Computed values

HSE06 gives La2IBr2 (space group C2/m, no. 12) a maximum magnitude of the atomic-sphere moment μ(La) of 0.11 Bohr magnetons.
HSE06 gives Li2Mn5O10 (space group P-1, no. 2) a maximum magnitude of the atomic-sphere moment μ(Mn) of 4.09 Bohr magnetons.
HSE06 predicts that RuOF (space group P4_2/m, no. 84) has a maximum magnitude of the atomic-sphere moment μ(Ru) of 0.51 Bohr magnetons and a maximum magnitude of the atomic-sphere moment μ(O) of 0.11 Bohr magnetons.
HSE06 gives TlCrMoF6 (space group C2/c, no. 15) a maximum magnitude of the atomic-sphere moment μ(Cr) of 3.18 Bohr magnetons and a maximum magnitude of the atomic-sphere moment μ(Mo) of 1.71 Bohr magnetons.
HSE06 gives CrCmTeO6 (space group P-31c, no. 163) a largest absolute local magnetic moment on Cm (within atomic spheres) of 6.49 Bohr magnetons and a maximum magnitude of the atomic-sphere moment μ(Cr) of 2.45 Bohr magnetons.
HSE06 gives Sr4CrNb3O12 (space group Im-3m, no. 229) a maximum magnitude of the atomic-sphere moment μ(Cr) of 2.36 Bohr magnetons and a maximum magnitude of the atomic-sphere moment μ(Nb) of 0.29 Bohr magnetons.
HSE06 gives SrCoO2Br (space group Cmcm, no. 63) a maximum magnitude of the atomic-sphere moment μ(Co) of 1.73 Bohr magnetons.
HSE06 predicts that Na2CaCoCl6 (space group R3, no. 146) has a maximum magnitude of the atomic-sphere moment μ(Co) of 2.71 Bohr magnetons.